[rev-vdW-DF2] subsurface C interstitial at the Si-terminated C54 TiSi2(111) surface, axes a < b < c, 1.5 C atoms/nm², most stable site up to 2.15 Å deep (remark: this method missed its lab check on pure metals; the clean surface is partly reconstructed; a host atom moved far off its site; reference state: a host atom moved far off its site): E − E(C on surface) = 0.83 eV